Simulation summary

Task: estimate the RPBE//rev-vdW-DF2 result for the elementary step SiH4(ads) + Br(ads) → SiH3(ads) + HBr(ads) on tetragonal WSi2(112) with Si termination (remark: not checked against measurements).
Answer: Δ_rE for separately adsorbed species 0.70 eV

Q: What does transition-state theory on rev-vdW-DF2//r²SCAN+rVV10 give for the reaction O-H* + MoCl5 → O-MoCl4* + HCl at a full inhibitor layer of ethanol (bound by EtOH + OH* → C2H5O* + H2O; 3.4 per nm²) on amorphous SiO2 with 4.1 OH per nm² (1.45 nm² cell, gas at 10 Pa) (remark: not checked against measurements; one patch of a glass that a learned potential made; other bonds change too; the slab has a lower form; with estimated vibrations)?
A: The log10 of the net turnover frequency in s⁻¹ at 250 °C, neglecting competing reactions is -13.0, the log10 of the net turnover frequency in s⁻¹ at 400 °C, neglecting competing reactions is -10.2 and the log10 of the net turnover frequency in s⁻¹ at 550 °C, neglecting competing reactions is -8.4.